{"compound": "α-Al₂O₃", "space_group": "R3̄c", "system": "defect pair of Ge replacing Al and Hf replacing Al (GeAl–HfAl), charge -1, spin 1/2, about C3 symmetry, nucleus: O with 4 Al at 1.81 to 2.02 Å, 4.2 Å from the atom with the most spin, mean of 3 alike", "method": "DD-PBE0 on HSE06 geometries", "remark": "the sign means little, as η is near 1", "¹⁷O nuclear quadrupole coupling e²Qq/h [MHz]": 2.17}
{"compound": "baddeleyite (ZrO₂)", "system": "Fe replacing Zr (FeZr), charge -2, spin 2, about C1 symmetry, nucleus: O with 3 Zr at 2.10 to 2.18 Å, 2.47 Å from the atom with the most spin", "method": "r2SCAN on HSE06 geometries", "¹⁷O nuclear quadrupole coupling e²Qq/h [MHz]": 1.16, "local spin population from Voronoi analysis [electrons]": 0.026}